Simulation summary

DFT-r2SCAN predicts that interstitial H near the interface of HfO2/SiO2 on Si0.75Ge0.25(001) strained to Si (0.5 Å into the Si0.75Ge0.25 from interface 4, the lower (001) face of Si0.75Ge0.25 against SiO2, bonded to 1 Si at charge +1, bonded to 1 Si at charge -1) (remark: one site in one model; the same calculation in HSE06 missed its lab check) has an ε(+1/-1) − E_VBM, Si₀.₇₅Ge₀.₂₅ of 0.20 eV. DFT-HSE06 predicts that a Si dangling bond back-bonded to two O atoms and one Si atom near the SiO₂/Si₀.₇₅Ge₀.₂₅(110) interface (Si₀.₇₅Ge₀.₂₅ strained to Si) (1.4 Å into the a-SiO₂ from interface 1) (remark: one site in one model; this method missed its lab check) has an ε(+1/0) − E_VBM, Si₀.₇₅Ge₀.₂₅ of 0.35 eV. HISS gives H_i near the pseudomorphic Si₀.₇₅Ge₀.₂₅/Si(001) interface (1.3-Å depth in Si₀.₇₅Ge₀.₂₅ relative to interface 1, 2 Si first neighbours at q = +1 versus 1 at q = -1) (remark: one site in one model; a metastable level in HSE06; the same calculation in HSE06 missed its lab check) an ε(0/-1) − E_VBM, Si₀.₇₅Ge₀.₂₅ of 0.59 eV.